DFT results

formula; case; theory; remark; result
the CsCl-type RhAl(110) / Si-terminated fluorite NiSi2(111) junction; listed from the bottom up, strained by up to 1.4%, each crystal's close-packed rows turned from the last one's by 9°; RPBE; "the same calculation in r2SCAN missed its lab check; an idealized interface"; NiSi2-on-RhAl work of adhesion 1.79 J m-2
Mo(110)/TaSi2(0001) contact (bcc Mo, C40 TaSi2); stacking from bottom to top, 11:4 coincidence cell, strain ≤ 2.2%, close-packed rows rotated by 11° from one crystal to the next; GGA-PBEsol; "the same calculation in r2SCAN missed its lab check; an idealized interface"; work of adhesion between lower Mo and upper TaSi2 4.65 J m-2